1. sulphur trioxide (SO3) (space group #14), +2.25% equibiaxial strain in (001): r2SCAN+D3(BJ) calculated band-gap energy 6.1 eV